- NbPtCu(11-20) in P-6m2, no. 187, 4.3 Å thick: BEEF-vdW (remark: doubtful: it includes the strain energy of another functional's geometry) surface energy 1.85 J/m²
- HfPdZn4 in P6/mmm, no. 191: HSE12s density of states within about 0.4 eV of the Fermi level 0.258 states/eV per atom